Calculated properties

clean Pt(111), one impact of a neutral 6.8 eV Xe atom, incident at 30° from the normal, on a line that passes 1.11 Å from Pt at the top and 1.77 Å from Pt at the top, slab at 0 K, depths below the host's highest atom, negative above it by r²SCAN molecular dynamics (remark: one trajectory, not a mean) → depth of the projectile (at 1.3 fs) -4.45 Å, depth of the projectile (at 24 fs) -3.82 Å, depth of the projectile (at 44.4 fs) -3.26 Å, depth of the projectile (at 65 fs) -2.69 Å, depth of the projectile (at 86.3 fs) -2.14 Å, depth of the projectile (at 117.8 fs) -1.61 Å
clean Si(100)-p(2×2) with buckled dimers, one impact of a neutral 12 eV He atom, incident along the normal, on a line that passes 1.79 Å from Si at the top and 0.84 Å from Si 1.4 Å below the top, slab at 0 K, depths below the host's highest atom, negative above it by r²SCAN molecular dynamics (remark: one trajectory, not a mean) → depth of the projectile (at 18.8 fs) 1.19 Å, depth of the projectile (at 22.6 fs) 1.40 Å, depth of the projectile (at 28.7 fs) 1.15 Å, depth of the projectile (at 35.2 fs) 0.28 Å, depth of the projectile (at 41.9 fs) -0.91 Å, depth of the projectile (at 48.2 fs) -2.10 Å